First-principles data

At the r2SCAN meta-GGA level, a nanosheet of rhombohedral CaGe₂As₂ (#166) (2-layer stack) shows a VBM depth below vacuum of 3.96 eV. According to TASK, a nanosheet of monoclinic SiSTe (#14) (2-layer stack) has a VBM depth below vacuum of 5.92 eV. At the PBEsol+U level, substitutional Pb on the Sb site (Pb_Sb) in a sheet of CoSb₂O₃Br₂ (25% Pb doping) (remark: not the ground state; doubtful) shows a VBM depth below vacuum of 5.63 eV. At the HSE06 hybrid DFT level, a nanosheet of diantimony tritelluride shows a VBM depth below vacuum of 5.34 eV. At the mTASK level, the (110) surface of ZnO2 (Pa-3) (6.9 Å film) shows a VBM depth below vacuum of 5.38 eV. According to r2SCAN meta-GGA, monoclinic Eu₂CN₂Cl₂ (100) (#12) (9.4 Å thick film) has a VBM depth below vacuum of 1.75 eV. At the HSE06 hybrid DFT level, trigonal Y₂CN₂O₂ (112̄0) (#164) (7.4 Å thick film) shows a VBM depth below vacuum of 5.38 eV. According to PBEsol+D3, orthorhombic MgZnS₂ (010) (#26) (13.5 Å thick film) has a VBM depth below vacuum of 6.10 eV. According to HSE06 hybrid DFT, monoclinic ScCuSSe (100) (#12) (6.2 Å thick film) has a VBM depth below vacuum of 5.20 eV. According to r2SCAN meta-GGA, the (100) surface of K2PtH4 (P42/mnm) (8.3 Å film) has a VBM depth below vacuum of 4.93 eV. At the DFT (PBEsol) level, orthorhombic Mg₃S₂Se (100) (#71) (9.3 Å thick film) shows a VBM depth below vacuum of 4.91 eV. According to r2SCAN meta-GGA, monoclinic Rb₂CaSn₂Se₄ (100) (#12) (7.7 Å thick film) has a VBM depth below vacuum of 4.69 eV.